Task: estimate the r2SCAN result for C_F in rutile MgF2 (remark: this charge state isn't settled).
Answer: distance from the C atom to its nearest neighbour, F (charge +5) 1.30 Å, displacement of the C atom from the lattice site (charge +5) 1.98 Å, distance from the C atom to its nearest neighbour, F (charge +3) 1.33 Å, displacement of the C atom from the lattice site (charge +3) 1.42 Å, distance from the C atom to its nearest neighbour, Mg (charge -2) 2.07 Å and displacement of the C atom from the lattice site (charge -2) 0.91 Å

Task: estimate the DD-RSH-CAM result for C_i in CaF2 in Fm-3m, No. 225 (remark: the guest may have taken a host atom's site).
Answer: distance from the C atom to its nearest neighbour, F (charge +4) 1.27 Å

Q: What does HSE06 give for interstitial C in alpha-AlF3 in R-3c?
A: The distance from the C atom to its nearest neighbour, F (charge +2) is 1.33 Å, the distance from the C atom to its nearest neighbour, F (charge 0) is 1.29 Å, the distance from the C atom to its nearest neighbour, F (charge -1) is 1.40 Å and the distance from the C atom to its nearest neighbour, F (charge -2) is 1.69 Å.